Computed values

A S$_{N}$-V$_{N}$ pair in AlN (aluminum nitride) (charge state -1, total spin 1/2, approximate point group C1) was studied in DD-PBE0 on HSE06 geometries, where its summed spin population Σρ(Al) equals 0.72 electrons, its summed spin population Σρ(N) equals 0.27 electrons and its summed spin population Σρ(S) equals 0.01 electrons. A C$_{Al}$-Ca$_{Al}$ pair in alpha-Al$_2$O$_3$ in R-3c, No. 167 (charge state -3, total spin 1/2, approximate point group C1) was studied in hybrid DFT (HSE06), where its summed spin population Σρ(Al) equals 0.04 electrons, its summed spin population Σρ(C) equals 0.74 electrons, its summed spin population Σρ(Ca) equals 0.00 electrons and its summed spin population Σρ(O) equals 0.22 electrons.